Calculated properties

non-crystalline SiO$_2$ with free OH, rearranged, then with added HCl at an areal density of 0.7 nm⁻², recoil ejection of Cl from the surface, Cl coordinated to 1 Si of the surface, topmost atom 0.33 Å higher, Cl kicked straight out along the normal, lateral cell area 1.45 nm², 0 K
functional: r2SCAN
remark: a learned potential made the glass
chlorine–silicon bond length to the surface before the kick: 2.02 angstrom
net Bader charge of the kicked chlorine atom prior to recoil: -0.75 e
pre-recoil average Bader net charge of the silicon atoms bonded to it: 3.15 e